Calculated properties

Q: What does HSE06 give for FeAs (I41md)?
A: The largest atomic spin magnetic moment is 3.080 μ_B.
Measurements on FeAs (MnP type, Pnma) find an ordered moment of 0.51 μB (for Fe, double-helix order).

Task: estimate the PBEsol result for C<sub>4</sub>H<sub>24</sub>Cl<sub>2</sub>N<sub>8</sub>NiO<sub>8</sub>Te<sub>4</sub> (P-1).
Answer: largest atomic spin magnetic moment 0.754 μ_B

Q: What does PBEsol+SOC give for TiHfFeLiO<sub>6</sub> (R3)?
A: The largest atomic spin magnetic moment is 3.939 μ_B and the maximum on-site orbital magnetic moment (absolute value) is 0.016 μ_B.

Task: estimate the PBEsol result for CrAsSiO (Pmmn) (up-down-up-down spin configuration).
Answer: largest atomic spin magnetic moment 3.319 μ_B and relative energy (ferromagnetic start = 0) -130.5 meV per Cr atom

Task: estimate the PBEsol result for CoCaS<sub>2</sub>O<sub>8</sub> (C2/m) (FM configuration).
Answer: largest atomic spin magnetic moment 2.609 μ_B

Q: What does TASK give for Mg5FeS6 (C2/m)?
A: The largest atomic spin magnetic moment is 3.622 μ_B.

Task: estimate the MS1 result for CdFe2O4 (Imma).
Answer: largest atomic spin magnetic moment 3.999 μ_B

Task: estimate the r²SCAN result for MnO (R-3m).
Answer: largest atomic spin magnetic moment 4.445 μ_B
In the lab, it shows an ordered moment of 4.45 μB (AF rB1 (rhombohedrally distorted B1), for Mn).

Q: What does HSEsol give for Nb<sub>2</sub>CoLaO<sub>7</sub>Br (P4/mmm) (under biaxial strain of +0.75% in the (001) plane)?
A: The largest atomic spin magnetic moment is 2.692 μ_B.

Q: What does PBEsol+U give for V<sub>2</sub>MnBaK<sub>2</sub>O<sub>8</sub> (P-3m1)?
A: The largest atomic spin magnetic moment is 4.584 μ_B.

Task: estimate the LDA+SOC result for SnCo (Pm-3m) (lattice fixed to that of CoAl) (remark: doubtful).
Answer: largest atomic spin magnetic moment 0.000 μ_B

Task: estimate the HSE06 result for CoCr (Pm-3m) (lattice fixed to that of CrAl).
Answer: largest atomic spin magnetic moment 3.661 μ_B